First-principles data

Q: What does r2SCAN+SOC give for holes in RbAlSiO4 (space group Pna21)?
A: The highest power factor over relaxation time (300 K) is 10 ×10¹⁰ W/(m K² s), the highest power factor over relaxation time (600 K) is 16 ×10¹⁰ W/(m K² s) and the highest power factor over relaxation time (900 K) is 18 ×10¹⁰ W/(m K² s).

Q: What does HSE06+SOC give for p-type carriers in orthorhombic La2TiO5?
A: The highest power factor over relaxation time (300 K) is 14 ×10¹⁰ W/(m K² s), the highest power factor over relaxation time (600 K) is 16 ×10¹⁰ W/(m K² s) and the highest power factor over relaxation time (900 K) is 16 ×10¹⁰ W/(m K² s).